With DFT (PBE), we obtain for Sc3BSn (Pm-3m, #221) ([111] axis strained by +2%, remaining dimensions unchanged) an elastic strain energy of 3.871 meV per atom and a σ_uniaxial (tensile > 0) of 3.105 GPa.
With MACE-MPA-0 (machine-learned potential), we obtain for PbAl2HfO6 (Imm2, #44) (ε_biax = -3% in the (010) plane) an elastic strain energy of 18.69 meV per atom and a direction-averaged in-plane stress σip (positive for tension) of -9.219 GPa.